DFT results

OH-terminated m-HfO2(001) (7.6 bridging OH nm⁻²), Hf atom (in C2H6HfN; bonded to N, and to 4 O of the surface) of the adsorbed product of the step O-H* + (O)2Hf(NMe2)2* → (O)3Hf(NMe2)* + HNMe2 (earlier: Hf(NMe2)4 binds at O-H and loses NMe2 as HNMe2, then the grafted group loses NMe2 as HNMe2 to another O-H), adsorbate coverage of 0.95 per nm²
functional: PBEsol ΔSCF on r2SCAN+rVV10 geometries
remark: its lab check passed, but had no case like this; the product may have lower forms; less sure for a transition metal in a compound
core-level Hf 4f7/2 binding-energy shift (relative to the substrate's own line): -0.87 eV